First-principles data

Crystal & Case & Functional & Remark & C_Q(¹⁷O) [MHz] & Electric field gradient asymmetry parameter \\
\hline
amorphous InGaZnO4 (cooled at 270 K/ps) & O atom (bonded to 2 In and 2 Ga at 1.90 to 2.30 Å), defect-free, quenched sample 5 & DFT-r2SCAN & such values missed their lab check; a learned potential made the glass & -1.22 & 0.32 \\